CoSi₂ (Fm3̄m, cubic), cleavage fracture on a (111) plane decorated with Mo_Co substitutional defects, fluorite-type structure, 2.05 Mo per nm² (1 per 4 primitive surface cells), charge-neutral cell, cleaved between atomic planes 1.53 Å apart, Si-terminated on both sides / RPBE on rescaled r²SCAN geometries (remark: not checked against measurements) / segregation energy per Mo atom from the bulk to the relaxed fracture surface (negative for an embrittler): -0.73 eV / relative change in relaxed work of separation with respect to the pure crystal: -8.8 % / Griffith work of fracture after relaxation (both fracture surfaces together): 2.39 J m-2